Computed values

| formula | symmetry | case | theory | remark | result |
|---|---|---|---|---|---|
| manganese cobalt germanide (MnCoGe) | I4mm, #107 | - | r²SCAN | doubtful: it relaxed to a cell whose proportions differ from the given one's by over 8% | formation energy per atom -0.09 eV/atom |
| iron chromium oxide (Fe2Cr3O12) | P21/c, #14 | - | CHGNet 0.3.0 (machine-learned potential) | not the ground state; without LO-TO splitting | top zone-centre optical mode 843 cm⁻¹ |
| Al4NAs3 | Amm2, #38 | at p = 4 GPa | r²SCAN | - | unit cell dimension a 3.720 Å; lattice constant b 7.514 Å; c 10.51 Å; ρ 3.918 g/cm3; mean nearest-neighbour distance 2.162 Å; shortest Al–neighbor distance in the first coordination shell 1.952 Å |
| CdI2-type HfTe2 | - | - | rev-vdW-DF2 | - | atomic volume 29.8 A^3/atom |